1. SiClCH3(ads) → CH3(ads) + SiCl(ads) on IrSi(011) with Si termination, axes b < a < c: r2SCAN+rVV10//rev-vdW-DF2 (remark: the same calculation in rev-vdW-DF2 missed its lab check) E_a from the adsorbed reactant 0.97 eV
2. the reaction SiHCl3* → SiCl3* + H* on Si-terminated tetragonal MoSi2(112) precovered with 12.1 O per nm², 1.24 nm² cell: optB88-vdW//rev-vdW-DF2 (remark: the same calculation in rev-vdW-DF2 missed its lab check on clean surfaces' barriers; the surface itself rearranges; the layer has a lower arrangement that the search missed; may include a further rebuilding of the surface; only an estimate, as no saddle converged) E_a from the adsorbed reactant 0.95 eV
3. formation of CH2* and C* from CH2C* on the Si-terminated (011) facet of RhSi in the MnP structure (axis convention b < a < c): RPBE//rev-vdW-DF2 E_a from the adsorbed reactant 2.25 eV
4. SiH3N(C(CH3)(NCH3))(CH3)* → SiH2N(C(CH3)(NCH3))(CH3)* + H* on the Si-terminated NiSi2(111) surface: r2SCAN+rVV10//rev-vdW-DF2 (remark: the same calculation in rev-vdW-DF2 missed its lab check; it probably has a faster way to split) E_a from the adsorbed reactant 0.13 eV, transition-state level on the energy profile, with the gas-phase reactant as zero -1.08 eV
5. decomposition of chemisorbed or physisorbed CH3C(CH2)CH3 to surface-bound CH3C(CH)CH3 and H on Al/Co-terminated CoAl(110): rev-vdW-DF2 (remark: this method missed its lab check) E_a from the adsorbed reactant 0.34 eV, transition-state level on the energy profile, with the gas-phase reactant as zero -0.88 eV
6. the reaction CH2* → CH* + H* on Al/Ir-terminated IrAl(110): r2SCAN+rVV10//rev-vdW-DF2 (remark: the same calculation in rev-vdW-DF2 missed its lab check) E_a from the adsorbed reactant 0.63 eV
7. the reaction Al(CH3CH(CH2)CH3)3Cl* → Al(CH3CH(CH2)CH3)3* + Cl* on Al/Rh-terminated RhAl(110): r2SCAN+rVV10//rev-vdW-DF2 (remark: the same calculation in rev-vdW-DF2 missed its lab check; the barrier may be too low, as DFT didn't follow the whole path) E_a from the adsorbed reactant 0.47 eV
8. surface reaction SiClCH2CHCH2(a) → CH2CHCH2(a) + SiCl(a) over Ni-terminated Ni2Si(100) (δ phase, axes b < a < c): rev-vdW-DF2 (remark: this method missed its lab check; the surface itself rearranges) E_a from the adsorbed reactant 0.70 eV
9. reaction Zn(C2H5)(acac)* → Zn(acac)* + C2H5* on Mo(110), acac: acetylacetonate: RPBE//rev-vdW-DF2 (remark: a reactant or product has no intact minimum) E_a from the adsorbed reactant 0.84 eV, transition-state level on the energy profile, with the gas-phase reactant as zero -0.33 eV
10. H-transfer step from adsorbed CH2NH2 to the Ru(0001) surface, CH2NH2* → CHNH2* + H*: RPBE//rev-vdW-DF2 E_a from the adsorbed reactant 0.34 eV
11. the reaction N2* → 2 N* on W(110): r2SCAN+rVV10//rev-vdW-DF2 (remark: the same calculation in rev-vdW-DF2 missed its lab check) E_a from the adsorbed reactant 0.43 eV, transition-state level on the energy profile, with the gas-phase reactant as zero -1.60 eV
12. CCCC(CF2)O_ads → CCCC(CF)O_ads + F_ads on aluminum-terminated theta-phase CuAl2(001): r2SCAN+rVV10//rev-vdW-DF2 (remark: the same calculation in rev-vdW-DF2 missed its lab check) E_a from the adsorbed reactant 0.40 eV
13. the reaction Hdmap* → dmap* + H* on Ni(111), Hdmap: 1-dimethylamino-2-propanol, dmap: 1-dimethylamino-2-propoxide: optB88-vdW//rev-vdW-DF2 (remark: the same calculation in rev-vdW-DF2 missed its lab check) E_a from the adsorbed reactant 0.70 eV, transition-state level on the energy profile, with the gas-phase reactant as zero -0.55 eV
14. H-transfer step from adsorbed CH3CH2CH2CH2 to the Rh(111) surface, CH3CH2CH2CH2* → CH3CH2CH2CH* + H*: RPBE//rev-vdW-DF2 E_a from the adsorbed reactant 0.31 eV
15. CH2CHC* dissociation to CH2* + CHC* on Si-precovered CoSi(100) (Co/Si termination, 15.4 Si adatoms nm⁻²), 1.17 nm² cell: RPBE//rev-vdW-DF2 (remark: the barrier may be too high, as the path starts above the reactants' lowest state) E_a from the adsorbed reactant 2.73 eV, change in apparent activation energy relative to the clean surface, both measured from the gas phase 0.64 eV
16. dissociation of adsorbed C2H6 into 2 adsorbed CH3 on the Al-terminated RuAl(100) surface: optB88-vdW//rev-vdW-DF2 (remark: the same calculation in rev-vdW-DF2 missed its lab check) E_a from the adsorbed reactant 2.41 eV, transition-state level on the energy profile, with the gas-phase reactant as zero 2.16 eV
17. reaction TiCpCl3* → TiCpCl2* + Cl* on Al-terminated Al3Ti(110): rev-vdW-DF2 (remark: this method missed its lab check) E_a from the adsorbed reactant 0.29 eV, transition-state level on the energy profile, with the gas-phase reactant as zero -0.63 eV
18. H-transfer step from adsorbed CH2NC to the Ir(111) surface, CH2NC* → CHNC* + H*: optB88-vdW//rev-vdW-DF2 (remark: the same calculation in rev-vdW-DF2 missed its lab check) E_a from the adsorbed reactant 1.07 eV
19. SiH3Cl(ads) → SiH2Cl(ads) + H(ads) on TiSi2(111) (C54 phase, Si termination, Cl precoverage 10.3 nm⁻²), 1.36 nm² cell: r2SCAN+rVV10//rev-vdW-DF2 (remark: the same calculation in rev-vdW-DF2 missed its lab check on clean surfaces' barriers; the surface itself rearranges; the layer rearranges into a lower form than its reference; the layer has a lower arrangement that the search missed; counts from the reactant's rearranged layer; the top may be too high, as its layer is in a higher form than the reactant's; may include a further rebuilding of the surface) E_a from the adsorbed reactant 1.46 eV
20. transformation of surface-bound MoO(NH2)Cl3 into surface-bound MoO(HCl)(NH)Cl2 on the Mo/N-terminated (001) facet of β-phase Mo2N: RPBE//rev-vdW-DF2 (remark: only an estimate, as no saddle converged) E_a from the adsorbed reactant 1.45 eV
21. the reaction H2O* → OH* + H* on Si-terminated tetragonal WSi2(112): rev-vdW-DF2 (remark: this method missed its lab check) E_a from the adsorbed reactant 0.38 eV, transition-state level on the energy profile, with the gas-phase reactant as zero -0.06 eV
22. elementary step COOH* + * → CO* + OH* on Pt(111): rev-vdW-DF2 (remark: this method missed its lab check) E_a from the adsorbed reactant 0.58 eV
23. elementary step CH3N(C)CHCN(C)CH3* + * → CH3N(C)CHC* + CH3NC* on Co(0001): optB88-vdW//rev-vdW-DF2 (remark: the same calculation in rev-vdW-DF2 missed its lab check) E_a from the adsorbed reactant 0.69 eV
24. Al(Me-amd)(CH3)2* → Al(Me-amd)(CH3)* + CH3* on the Al/Sc-terminated Al3Sc(111) surface, Me-amd: N,N'-dimethylacetamidinate: RPBE//rev-vdW-DF2 (remark: the reactant is unbound in this method, so this means little) E_a from the adsorbed reactant 0.52 eV